First-principles data

## MgNbGa2 [P4/mmm]
DFT-HSE06 results
mean density of states in a window of roughly ±0.4 eV centred on EF: 0.380 states/eV per atom

## AgZn2AlS4 [I-42m], Cd substituting for Zn, 1 in 8
DFT-PBEsol results
energy of substitution: 0.39 eV

## WFePd6 [P4/mmm], Ni substituting for Fe, 1 in 4
DFT-HSE06 results
remark: doubtful: the cells may be in different spin or electronic states, so their differences needn't come from the stated change
mean density of states in a window of roughly ±0.4 eV centred on EF: 0.248 states/eV per atom
spin polarization near the Fermi level: 5.35 %

## Ta4WC2N3 [Cm], neutral N vacancy (V_N) (site 2 of 3), 30-atom simulation cell
DFT-PBEsol results
mean density of states in a window of roughly ±0.4 eV centred on EF: 0.311 states/eV per atom

## PdAu4Ag4 [I4/mmm], Li-on-Ag substitution (Li_Ag), 1 of 12 replaced
r²SCAN+SOC results
remark: doubtful: it includes the strain energy of another functional's geometry
energy of substitution: -0.93 eV

## AgZnPO4 [I-4]
DFT (LDA) results
electron effective mass: 0.42 mₑ

## BaSr3Cu2Si4O14 [Cm]
AM05+U results
largest atomic spin magnetic moment: 0.775 μB

## ordered Sn0.1875Si0.3125Ge0.5 [Pm]
DFT-PBEsol results
computed occupied-unoccupied gap: 0.000 eV

## TaWMo2 [Immm], (010) face, 4.5 Å thick film
EAM (force field) results
specific surface energy: 2.25 J/m2

## Hf2CrSi2 [P4/mbm], (100) face, 16.0 Å thick film
SOGGA results
mean density of states in a window of roughly ±0.2 eV centred on EF: 0.548 states/eV per atom
spin polarization near the Fermi level: -14.38 %
largest atomic spin magnetic moment: 2.155 μB

## Pt4Cu2Al9 [P-1], Mn substituting for Cu, 1 in 4
r²SCAN+rVV10 results
mean density of states in a window of roughly ±0.4 eV centred on EF: 0.237 states/eV per atom

## Y2CoS2Te2O14 [P-1]
r²SCAN+rVV10 results
largest atomic spin magnetic moment: 2.640 μB

## Cd4ZnSe2Te3 [C2]
HISS results
computed maximum gap around the Fermi energy: 1.731 eV
computed occupied-unoccupied gap: 1.731 eV

## IrCo2NiGa4 [R-3m], (11-20) surface, 8.2 Å film
HISS results
remark: doubtful: it includes the strain energy of another functional's geometry
specific surface energy: 1.30 J/m2

## CoPt4Cu3 [P1]
DFT-PBEsol results
mean atomic volume: 13.1 Å3/atom

## CaCr2B6 [Immm], neutral Cr vacancy (V_Cr), relative to the pure elements, supercell of 27 atoms
DFT-r2SCAN results
energy of formation: 2.84 eV